Calculated properties

PBEsol run on monoclinic HfO2 supercell containing 1 extra C and 2 extra F (model 595936) finished: energy from the start = -0.51 eV
r2SCAN meta-GGA run on Si: silicon with 2 B added and 3 Si removed, structure 1c20d2 finished: energy from the start = -0.60 eV
PBEsol run on SiC: 4H-SiC with 2 C and 1 O added, and 1 Si removed, in charge state −1, structure d53c9c finished: energy from the start = -14.95 eV
PBEsol run on TiN: the TiN(001) surface with 1 N, 1 O and 2 H added, structure fd4a4c finished: energy from the start = -0.24 eV
r2SCAN meta-GGA run on Al2O3: α-Al2O3 with 1 C, 1 N and 1 H added, and 1 Al removed, in charge state −1, structure ead434 finished: energy from the start = -1.01 eV
PBEsol run on ZrO2: monoclinic ZrO2 with 2 N and 3 H added, in charge state +1, structure e28dae finished: energy from the start = 0.23 eV
PBEsol run on SiO2: α-quartz with 1 O and 3 H added, and 1 Si removed, structure 9367d2 finished: energy from the start = -11.71 eV
PBEsol run on MoS2: monolayer MoS2 with 2 C and 1 O added, and 2 S removed, structure b1006f finished: energy from the start = -0.64 eV
PBEsol run on GaN: the GaN(10−10) surface with 1 Ga and 4 H added, structure efb7a9 finished: energy from the start = -0.18 eV
r2SCAN meta-GGA run on AlN: AlN with 1 C added, and 1 Al and 2 N removed, in charge state +1, structure 9de0c1 finished: energy from the start = -3.55 eV
r2SCAN meta-GGA run on InP: InP with 1 Be, 1 Mg and 2 H added, and 2 In removed, structure 5a214f finished: energy from the start = -0.74 eV